* monoclinic Cd₄GeTe₂Se₄ (#9): HSE06+D3 computed least direct gap 1.89 eV, computed band gap with spin-orbit coupling 1.69 eV, density 6.02 g/cm³, energy above competing phases -12 meV/atom